DFT results

LaMn2PN (space group Cmcm, #63)
functional: r2SCAN meta-GGA
ΔH_f: -1.1 eV per atom

Cs2ZnZr2F12·6H2O (space group P21/c, #14)
functional: r2SCAN meta-GGA
ΔH_f: -2.3 eV per atom

Sr4O3F2 (space group C2/m, #12)
functional: r2SCAN meta-GGA
ΔH_f: -3.3 eV per atom

CmIBr2 (space group C2/m, #12)
functional: r2SCAN+rVV10
ΔH_f: -1.8 eV per atom

TiNbMo6 (space group Amm2, #38)
functional: r2SCAN meta-GGA
ΔH_f: -0.1 eV per atom

Sc2Ti3Sn4 (space group P21/c)
functional: r2SCAN meta-GGA
ΔH_f: -0.5 eV per atom

La2AuSn (space group P21/m, #11)
functional: r2SCAN meta-GGA
ΔH_f: -0.9 eV per atom

AuHf3N2 (space group P63/mmc, #194)
functional: r2SCAN meta-GGA
ΔH_f: -1.4 eV per atom